{"compound": "inverse perovskite SnCa₃O", "system": "start: HSE06", "method": "G0W0@HSE06", "minimum direct G0W0 band gap (HSE06 starting point) [eV]": 0.68, "smallest vertical gap relative to the band gap Eg, both from HSE06-based G₀W₀ [eV]": 0.00}
{"compound": "cubic TiS2", "space_group": "Fd-3m", "system": "start: HSE06", "method": "G0W0@HSE06", "minimum direct G0W0 band gap (HSE06 starting point) [eV]": 0.41, "smallest vertical gap relative to the band gap Eg, both from HSE06-based G₀W₀ [eV]": 0.00}